| crystal | space group | theory | result |
|---|---|---|---|
| CuAl₂SiN₄ | P6̄m2, No. 187 | DFT (PBEsol) | lattice parameter along the a axis 3.175 angstrom; c 9.128 angstrom; mass density 4.201 g cm⁻³; avg. NN distance r_NN 1.874 angstrom; separation of the closest pair of atoms 1.833 angstrom |
| TaVNbWO8 | Imm2 | DFT (PBEsol) | mass density 8.059 g cm⁻³; avg. NN distance r_NN 1.947 angstrom; lattice parameter along the a axis 6.686 angstrom; lattice parameter b 6.775 angstrom; c 5.792 angstrom; Ta–neighbour distance averaged over the 6 closest atoms 2.039 angstrom |